DFT results

PET-OMAD-S (machine-learned potential) gives monoclinic Ni4SiGe3 [Pm, monoclinic] ((001) biaxial strain, ε_∥ = +2%, ε_⊥ = 0) an energy relative to the unstrained structure of 11.15 meV/atom and an average in-plane normal stress (+ tensile, − compressive) of 6.618 GPa.